Computed values

Ti5TaBi2 (P4/mmm) | DFT-r2SCAN | atomic volume 18.9 Å³/atom
Zr5Sb3N (P63/mcm) | DFT-r2SCAN | atomic volume 19.7 Å³/atom
normal spinel SnMg2O4 (Fd-3m) | DFT-r2SCAN | atomic volume 11.2 Å³/atom
Ge11Sb (P-4m2) | r²SCAN+rVV10 | atomic volume 23.9 Å³/atom
KScZrO4 (P-421m) | DFT-r2SCAN | atomic volume 14.4 Å³/atom
Ga4Sc2O9 (C2/m) | DFT-HSE06 | atomic volume 11.4 Å³/atom
Pb2MgCl6 (P-3) | r²SCAN+rVV10 | atomic volume 24.4 Å³/atom
Ca4Ag4Bi4Ge4(OH)3Se14Cl (P-1) | r²SCAN+rVV10 | atomic volume 21.6 Å³/atom